Calculated properties

Compound, Functional, "d(Al_ads–Cu_surf), shortest [Å]", Nearest-neighbour distance from adsorbate Al to surface Al [Å], "d(Cl_ads–Al_surf), shortest [Å]", Maximum Al-C bond length within the adsorbate [Å], Longest intra-adsorbate C-C bond length [Å], Al–Cl bond length in the adsorbate [Å]
AlCpCl adsorbed on Al/Cu-terminated θ-CuAl2(101), rev-vdW-DF2, 2.42, 2.71, 2.62, 2.19, 1.45, 2.28